First-principles data

When a nearest-neighbor C(Al)–N(O) pair in α-Al₂O₃ [R3̄c] (charge -1, spin 1/2, about C1 symmetry, nucleus: Al with 5 O at 1.76 to 2.08 Å and 1 N at 1.99 Å, 2.96 Å from the atom with the most spin) is calculated with PBEsol on HSE06 geometries (remark: this charge is never the stable one; the isotropic part lacks core polarization), the isotropic ²⁷Al hyperfine coupling a is 79.0 MHz and the axial ²⁷Al hyperfine coupling b (A∥ = a + 2b) is 3.93 MHz.
When V(N) in wurtzite AlN (charge +2, spin 1/2, about C3v symmetry, nucleus: Al with 4 N at 1.88 to 1.89 Å, 3.14 Å from the atom with the most spin) is calculated with PBEsol on HSE06 geometries (remark: the isotropic part lacks core polarization), the isotropic ²⁷Al hyperfine coupling a is 10.9 MHz and the axial ²⁷Al hyperfine coupling b (A∥ = a + 2b) is 0.46 MHz.